Computed values

1. Co4Ni8CuZn3 in Pm-3m: r2SCAN site magnetic moment (max.) 2.07 μ_B, J$_{s}$ 0.70 T, absolute value of the spin polarization at E$_{F}$ 52 %, energy of the lowest non-ferromagnetic order relative to the ferromagnetic state 6 meV per magnetic atom
2. MnAl$_{3}$C$_{3}$ in R3m: r2SCAN site magnetic moment (max.) 2.72 μ_B, J$_{s}$ 0.00 T, absolute value of the spin polarization at E$_{F}$ 0.00 %, energy of the lowest non-ferromagnetic order relative to the ferromagnetic state -80 meV per magnetic atom
3. Gd$_{2}$TaO$_{5}$ in P2$_{1}$/c: r2SCAN site magnetic moment (max.) 6.84 μ_B, J$_{s}$ 0.00 T, energy of the lowest non-ferromagnetic order relative to the ferromagnetic state -44 meV per magnetic atom
4. AlMoO$_{3}$ in R-3: r2SCAN site magnetic moment (max.) 0.97 μ_B, J$_{s}$ 0.00 T, energy of the lowest non-ferromagnetic order relative to the ferromagnetic state -61 meV per magnetic atom
5. Co$_{8}$Ge in I4/mmm: r2SCAN site magnetic moment (max.) 1.89 μ_B, J$_{s}$ 1.65 T, absolute value of the spin polarization at E$_{F}$ 57 %, energy of the lowest non-ferromagnetic order relative to the ferromagnetic state 221 meV per magnetic atom
6. FeInO$_{3}$ in Pna2$_{1}$: r2SCAN site magnetic moment (max.) 3.68 μ_B, energy of the lowest non-ferromagnetic order relative to the ferromagnetic state -189.8 meV per magnetic atom
7. Ti$_{2}$Co$_{2}$NiCuIn$_{2}$ in P-4m2: PBEsol site magnetic moment (max.) 0.79 μ_B, energy of the lowest non-ferromagnetic order relative to the ferromagnetic state -12 meV per magnetic atom
8. MgSn2VO6 in R-3: r2SCAN+U site magnetic moment (max.) 2.23 μ_B, J$_{s}$ 0.00 T, energy of the lowest non-ferromagnetic order relative to the ferromagnetic state -110 meV per magnetic atom